First-principles data

rhombohedral ordered PbS0.5Se0.5 (R-3m, no. 166) | rev-vdW-DF2 | heat of formation -0.66 eV per atom
monoclinic O3 Sc2 (C2/m, no. 12) | DFT-PBE (remark: doubtful: it includes the strain energy of another functional's geometry) | heat of formation -3.58 eV per atom; vs observed: O3 Sc2 (Ia-3): formation enthalpy -1906.7 kJ/mol (298 K)
trigonal ordered AuCl0.5Br0.5 (P3m1, no. 156) | DFT-PBE | heat of formation 0.07 eV per atom
rhombohedral B3 C3 Gd1 (R3m, no. 160) | DFT-PBEsol | heat of formation -0.12 eV per atom
CaMn3Co4O12 (Im-3) | PBE+U | heat of formation -1.74 eV per atom
monoclinic Ge3 Hf3 N8 (Pm, no. 6) | WC | heat of formation -0.95 eV per atom
trigonal As1 Br1 Cd2 (P3m1, no. 156) | SevenNet-0 (machine-learned potential) | heat of formation -0.40 eV per atom
TiCoNiAl (P4mm) | DFT-PBEsol | heat of formation -0.54 eV per atom
tetragonal Co6 Ni1 Pt1 (P4/mmm, no. 123) | DFT-PBEsol | heat of formation -0.01 eV per atom
orthorhombic Se1 Te2 Zn3 (C222, no. 21) | TPSS (remark: doubtful: it includes the strain energy of another functional's geometry) | heat of formation -0.36 eV per atom
CdAs (P63mc) | PET-MAD-S 1.6 (machine-learned potential) | heat of formation 0.13 eV per atom
triclinic As1 Br1 Pb4 Te2 (P1, no. 1), ordered P1 structure | PET-OMAD-S (machine-learned potential) | heat of formation -0.39 eV per atom
hexagonal Ba1 Pt1 Sn1 (P-6m2, no. 187) | DFT-PBE | heat of formation -0.69 eV per atom
monoclinic ordered MgSn0.5Si0.5As2 (C2, no. 5) | revTPSS (remark: doubtful: it includes the strain energy of another functional's geometry) | heat of formation -0.33 eV per atom
rhombohedral Ge1 N2 Ti1 (R-3m, no. 166) | DFT-PBE | heat of formation -0.46 eV per atom
tetragonal Cu1 In1 (P4/mmm, no. 123), Cmmm starting structure | DFT-PBE | heat of formation 0.15 eV per atom